First-principles data

* CH3I adsorbed on the Mo(111) surface: optB88-vdW//rev-vdW-DF2 (remark: the same calculation in rev-vdW-DF2 missed its lab check on binding energies) ΔG of adsorption at 200 °C and a pressure of 10 Pa, harmonic adsorbate model -0.04 eV, ΔG of adsorption at 300 °C and a pressure of 10 Pa, harmonic adsorbate model 0.18 eV, ΔG of adsorption at 400 °C and a pressure of 10 Pa, harmonic adsorbate model 0.39 eV